formula, space group, experiment, theory, average electron effective mass [mₑ]
SiC, P63, "SiC (alpha, wurtzite, P63mc): electron mass = 0.6 m_e (300 K)", r²SCAN, 0.38